Formula & System & Theory & Remark & Ni 2p3/2 binding energy (referenced to the Fermi level, calibrated to one measured line) [eV] & Ni 2p3/2 binding energy shift relative to the substrate peak [eV] \\
\hline
bare NiAl(110) surface & surface Ni atom (bonded to 6 Al and 4 Ni, and to Ta of the adsorbate; 0.1 Å below the adsorbate-free surface's top heavy atom) beside intact adsorbed TaCl5, adsorbate coverage of 1.08 per nm² & RPBE ΔSCF on r²SCAN+rVV10 geometries & its lab check passed, but had no case like this & 853.35 & 0.48 \\